[r²SCAN+rVV10] β-Si3N4(0001) with 6.0 NH2 and 6.0 NH per nm², reaction N-H* + Ru(EtCp)2 → N-Ru(EtCp)* + EtCpH (first ligand exchange), 1.50 nm² cell: Bader atomic charge Q(N) of the reacting atom in the transition-state structure = -1.58 e, Bader atomic charge Q(H) of the reacting atom in the transition-state structure = 0.30 e, Bader atomic charge Q(Ru) of the reacting atom in the transition-state structure = 0.79 e